Simulation summary

compound; symmetry; system; functional; remark; ⁸⁹Y HFC principal value (smallest in magnitude) [MHz]; intermediate-magnitude principal component of A(⁸⁹Y) [MHz]; ⁸⁹Y hyperfine A-tensor eigenvalue of largest magnitude [MHz]
cubic Y2O3; Ia-3; Ca on Y's site next to F on O's site, charge -1, spin 1/2, on the Y site with 6 O at a mean 2.28 Å, about C1 symmetry, nucleus: Y with 5 O at 2.22 to 2.33 Å and 1 F at 2.42 Å, 4.0 Å from the atom with the most spin; HSE06; "hardly checked against measurements for such a metal; the orbital term is left out, and may be large; the isotropic part lacks core polarization"; -29.1; -29.9; -39.8